Compound, Functional, Result
MgO (100)/BeTe (110) stack, r2SCAN+rVV10 with HSE06 band edges, valence band step from BeTe to MgO -0.724 eV; conduction band step from BeTe to MgO 3.59 eV
ZnSe (110)/InN (11-20) stack, r2SCAN+rVV10 with HSE06 band edges, valence band step from InN to ZnSe 0.445 eV; conduction band step from InN to ZnSe 2.10 eV